Q: What does r2SCAN give for migration of the cadmium interstitial in titanium disilicide (Fddd, no. 70) (axes a < b < c)?
A: The μ(Cd) at the transition state is 0 Bohr magnetons, the transition-state relaxation volume is 30.7 Å^3, the minimum Cd-Si distance at the transition state is 2.35 Å and the minimum Cd-Ti distance at the transition state is 2.61 Å.